DFT results

r²SCAN+rVV10 run on Pb2TeBr2 (space group R-3m, no. 166) finished: density = 6.697 g/cm³, mean distance to the nearest neighbour = 3.089 Å, lattice constant a = 4.502 Å, lattice constant c = 29.74 Å, mean distance from the Te site to its 6 nearest neighbours = 3.241 Å